Computed values

Crystal & Symmetry & Method & G [GPa] & Young's modulus (Y) [GPa] & Poisson's ratio & Density ρ [g cm⁻³] & Bulk modulus −V(∂P/∂V) [GPa] & Universal anisotropic index \\
\hline
Mg$_3$BaGe$_2$ & C2/m & r2SCAN meta-GGA & 32.6 & 78.8 & 0.21 & 4.01 & 44.7 & 0.22 \\